Calculations on Y₃MgFe intermetallic [C2/m] with r2SCAN yield a D(EF) of 0.81 per eV per atom.
With r2SCAN, we obtain for the rhenium nitride ReN₂ [P2₁/c] a D(EF) of 0.033 per eV per atom.
With r2SCAN, we obtain for Fe₂ThSiC [Cmcm] a D(EF) of 0.14 per eV per atom.
With r2SCAN, we obtain for CaRu2As2 [I4/mmm] a D(EF) of 0.27 per eV per atom.
Calculations on the nickel aluminum phosphide Ni₇AlP₂ [I4/mmm] with r2SCAN yield a D(EF) of 0.47 per eV per atom.
With r2SCAN, we obtain for Ti5IrZn2 [I4/mmm] a D(EF) of 0.62 per eV per atom.
Calculations on CaAg₈Zn₄ intermetallic [I4/mmm] with r2SCAN yield a D(EF) of 0.33 per eV per atom.
With r2SCAN, we obtain for Ti6ZnTe2 [P-62m] a D(EF) of 0.46 per eV per atom.